Simulation summary

Q: What does AM05 give for the (11-20) face of MgCa [R-3m] (film 14.8 angstroms in thickness) (remark: doubtful)?
A: The density of states within about 0.2 eV of the Fermi level is 1.004 states/eV per atom.

In the lab, bulk LiHg3 (DO_19, P63/mmc) shows a band gap of 0 eV (a metal, no gap).
Task: estimate the DFT (r2SCAN) result for the (0001) surface of LiHg3 [P63/mmc] (9.6 Å film).
Answer: calculated band gap 0.00 eV

Q: What does DFT-PBE give for the neutral silicon vacancy (site 4 of 6) in ordered Hf0.25Zr0.25Ti0.5Si2 [Amm2] (36-atom cell, chemical potentials of the pure elements) (remark: doubtful: it includes the strain energy of another functional's geometry)?
A: The formation energy is 1.47 eV.

Task: estimate the DFT-PBEsol result for a germanium-for-aluminum substitution (site 1 of 2) in ordered AlTa0.5Nb0.5O4 [Cm] (substitution level 1/6).
Answer: lattice constant a 12.20 Å, lattice constant b 3.775 Å, lattice constant c 6.482 Å, mean distance from the doped site to its 6 nearest neighbours 1.906 Å and change in volume per atom 0.667 %